Calculated properties

ZrO2:Be (Pca2₁, 3.12% cation-site substitution, 1.56% of O sites vacant for charge balance), (111) film, -2% biaxial strain, one Zr31BeO63 SQS by r²SCAN+rVV10 → mean bond distance of O to its bonded neighbours 2.101 Å
t-phase Hf0.5Zr0.5O2 (P42/nmc) with 6.25% Ba (cation-site basis) and 3.12% compensating O vacancies (O-site basis), coherent with the (001) plane of the polar phase at +2% biaxial strain, in its own most stable orientation, one SQS supercell (Hf15Zr15Ba2O62) by r²SCAN+rVV10 (remark: the tetragonal cell is distorted, and is tetragonal only on average) → mean bond distance of O to its bonded neighbours 2.141 Å